First-principles data

vapor-phase conversion of AlCl3 and SiH2I2 into AlCl2I and SiH2ClI by exchange of ligands / ωB97X-D3(BJ) / newly formed Si–Cl bond distance in product 2 2.04 Å / MBO(Si–Cl) for the new bond in the second product 1.18 / Hirshfeld charge at the Si center of the second product 0.30 e
activated complex of the gas-phase reaction in which Si2Cl6 silylates TaCl5 to yield Ta(SiCl3)Cl4 and SiCl4, singlet path / ωB97X-D3(BJ) / Si-Cl distance (forming bond) 2.13 Å / BO_Mayer(Si–Cl) of the forming bond 0.92
activated complex of the gas-phase reaction in which Si2H6 silylates TiCl4 to yield Ti(SiH3)Cl3 and SiH3Cl, singlet path / ωB97X-D3(BJ) / Si-Cl distance (forming bond) 2.30 Å / BO_Mayer(Si–Cl) of the forming bond 0.65
TS for the homogeneous vapor-phase exchange of ligands that converts RuCl2(CO)3 and Si2H6 into RuHCl(CO)3 and SiH3SiH2Cl, singlet path / ωB97X-D3(BJ) / Si-Cl distance (forming bond) 2.34 Å / BO_Mayer(Si–Cl) of the forming bond 0.63
gaseous SiCl2(OH)2, name: dichlorodihydroxysilane / ωB97X-D3(BJ) / distance between the central Si atom and a coordinating Cl atom 2.039 Å / distance between the central Si atom and a coordinating O atom 1.617 Å / θ_Cl-Si-Cl 106 ° / smallest Cl–Si–O valence angle 110 ° / max. bond angle Cl-Si-O 112 ° / θ_O-Si-O 106 °
gas-phase ZrCl4 + Si2H6 ligand-exchange product complex before dissociation into ZrHCl3 and SiH3SiH2Cl, singlet / ωB97X-D3(BJ) / r_Si–Cl (bond formed during the reaction) 2.11 Å / Mayer bond order of the new Si–Cl bond made by the reaction 0.94
gas-phase oxidative addition IrCp + SiH2Cl2 → Ir(SiH2Cl)CpCl / ωB97X-D3(BJ) / internuclear distance R(Si-Cl) of the ruptured bond in the reaction product 3.12 Å / Mayer bond order of the broken Si-Cl bond in the product 0.06 / r(Ir–Si) for the bond formed in the product 2.34 Å / MBO of the newly formed Ir–Si bond in the product 0.97 / r(Ir–Cl) for the bond formed in the product 2.26 Å / MBO of the newly formed Ir–Cl bond in the product 0.91
the intermediate in the aqueous cleavage of the Si-Cl bond of Si(SiH3)3-Cl (a cluster model of silicon after a halogen's etch) by water (helped by NH3), 3 further explicit waters, etchant at 1 mol/L, associative path; at this point: adduct / B3LYP-D4/C-PCM / silicon–chlorine separation along the bond to the leaving group 2.611 Å / length of the new Si-O bond 1.875 Å / angle of the new bond relative to the bond to the leaving group 178 °
the first transition state in the aqueous cleavage of the Si-Cl bond of SiCl(OH)2-Cl by F⁻, 3 further explicit waters, etchant at 1 mol/L, associative path; at this point: Si-F forms / B3LYP-D4/C-PCM / silicon–chlorine separation along the bond to the leaving group 2.084 Å / imag. freq. (abs. value) 194 cm-1 / Si-F distance (forming bond) 2.362 Å / ∠(incoming group···central atom–leaving group) 83 °
intermediate in the aqueous cleavage of the Si-Cl bond of Si(OSiH3)2(OH)-Cl (a cluster model of SiO2 with leftover Cl) by water (helped by HF), 3 further explicit waters, etchant at 1 mol/L, associative path; at this point: adduct / B3LYP-D4/C-PCM / silicon–chlorine separation along the bond to the leaving group 2.351 Å
transition state of the gas-phase ligand exchange WOCl4 + SiH3N(CH3)2 → WO(N(CH3)2)Cl3 + SiH3Cl, singlet path / ωB97X-D3(BJ) / Si-Cl distance (forming bond) 2.24 Å / BO_Mayer(Si–Cl) of the forming bond 0.76
transition state of the gas-phase reaction HfCpCl3 + SiF(OSiH3)3 → HfCpCl2F + SiCl(OSiH3)3, singlet path; second reactant: a molecular model of a fluoride; surface modeled: silica / ωB97X-D3(BJ) (remark: another of the model's groups binds in the highest saddle, which may lie too low) / Si-Cl distance (forming bond) 2.35 Å / BO_Mayer(Si–Cl) of the forming bond 0.63
gaseous SiClBr⁻, doublet, anion of: bromochlorosilylene / ωB97X-D3(BJ) / distance between Si and Cl 2.200 Å / distance between Si and Br 2.389 Å / ∠Br–Si–Cl 98 °
saddle point of the gas-phase MoCl5 + c-(OSiH2OSiH2) → Mo(OSiH2OSiH2Cl)Cl4 reaction, doublet path; second reactant: a molecular model of a siloxane ring of two Si; surface modeled: silica / ωB97X-D3(BJ) / Si-Cl distance (forming bond) 2.30 Å / BO_Mayer(Si–Cl) of the forming bond 0.66
second transition state in the aqueous cleavage of the Si-Cl bond of Si(OSiH3)(OH)2-Cl (a cluster model of SiO2 with leftover Cl) by HF2⁻, 3 further explicit waters, etchant at 1 mol/L, associative path; at this point: Si-Cl breaks / B3LYP-D4/C-PCM / silicon–chlorine separation along the bond to the leaving group 2.725 Å / imag. freq. (abs. value) 126 cm-1
TS for the homogeneous vapor-phase exchange of ligands that converts SiCl4 and Si2H6 into SiHCl3 and SiH3SiH2Cl, singlet path / ωB97X-D3(BJ) / length of the Si-Cl bond being cleaved 2.18 Å / Si–Cl Mayer BO (bond being broken) 0.82 / length of the Si-H bond being cleaved 1.68 Å / Si–H Mayer BO (bond being broken) 0.43 / Si-H distance (forming bond) 1.62 Å / BO_Mayer(Si–H) of the forming bond 0.50